Computed values

- Cs2HfF4Br2 (C2/m): PBEsol (remark: doubtful) hole mass (harmonic mean over directions) 3.323 m_e
- Cd3Zn3Se2Te4 (Pm): r²SCAN hole mass (harmonic mean over directions) 0.233 m_e
- Y2CuAgO4 (P-3m1), 2 + 2 superlattice: BEEF-vdW (remark: doubtful) hole mass (harmonic mean over directions) 5.909 m_e
- ordered RbZnAs0.5P0.5 (P-6m2), 1 + 1 superlattice: PBEsol hole mass (harmonic mean over directions) 0.116 m_e, shear modulus (Hill average) 25.43 GPa, Young's modulus (Hill average) 62.01 GPa, highest zone-centre vibration of the computed cell 285.7 cm⁻¹, Poisson's ratio (Hill average) 0.220, longitudinal speed of sound in a polycrystal 4.088 km/s
- ordered Mg0.25Cd0.25Hg0.5Se (Pmm2): r²SCAN hole mass (harmonic mean over directions) 0.169 m_e
- ordered MgAgAs0.5P0.5 (P4/nmm), 2 + 2 superlattice: mTASK hole mass (harmonic mean over directions) 0.115 m_e
- cesium lanthanum rhenium nitride (Cs2LaReN4) (I-4): PBEsol hole mass (harmonic mean over directions) 1.004 m_e
- LiTaFeSn intermetallic (F-43m): PBEsol hole mass (harmonic mean over directions) 0.880 m_e
- indium bismuth vanadium oxide (InBiV2O8) (P2/c), 2 + 2 superlattice: MS0 hole mass (harmonic mean over directions) 0.983 m_e, median energy of the optical transitions 5.979 eV
- LuScH2Br4 (P-6m2), 1 + 1 superlattice: MS0 hole mass (harmonic mean over directions) 1.528 m_e
- lanthanum yttrium tantalum oxide (LaYTa2O8) (P2/c), 2 + 2 superlattice: BLYP hole mass (harmonic mean over directions) 2.157 m_e
- ordered BaAl0.5Ga0.5SnH (P3m1), 2 + 2 superlattice: HSE06 hole mass (harmonic mean over directions) 0.144 m_e
- cesium lutetium scandium telluride (Cs2LuScTe4) (R-3m), 1 + 1 superlattice: HSE06 hole mass (harmonic mean over directions) 0.325 m_e
- Ca2LaScCu2Se6 (Pm), 1 + 1 superlattice: r²SCAN (remark: doubtful) hole mass (harmonic mean over directions) 0.911 m_e
- Pb3S2I2 (C2/m): r²SCAN hole mass (harmonic mean over directions) 0.418 m_e
- ordered In0.25Al0.5Ga0.25P0.5Sb0.5 (P1): EV93 hole mass (harmonic mean over directions) 0.228 m_e